compound & symmetry & method & modulus of rigidity [GPa] & Young's modulus [GPa] \\
\hline
Zn₂TiO₄ & I4̄2d, no. 122 & r2SCAN & 33 & 92 \\
TlLaP2Se6 & P21/c & r2SCAN & 11 & 29 \\
MgCoAl4 & Pmma & r2SCAN & 59 & 147 \\
LuAlO3 & Pnma & r2SCAN & 128 & 323 \\
AgTa₂Te₄ & Pm, no. 6 & r2SCAN & 25 & 65 \\
FePd₂Se₂ & Ibam, no. 72 & r2SCAN & 33 & 89 \\
CrOCl & Pmmn & r2SCAN+U+rVV10 & 36 & 87 \\
Sc₂S₅O₁₃ & P1̄, no. 2 & r2SCAN+rVV10 & 23 & 56 \\